Computed values

Formula  Symmetry  System  Theory  Total spin population on the Ga atoms [electrons]  Total spin population on the In atoms [electrons]  Total spin population on the O atoms [electrons]  Total spin population on the Zn atoms [electrons]
InGaZnO4  P2/m, no. 10  V(Zn)-V(Zn), Ga/Zn order: rows, net charge: -1, spin: 1/2, symmetry: ~C1  HSE06  0.00  0.00  1.00  0.00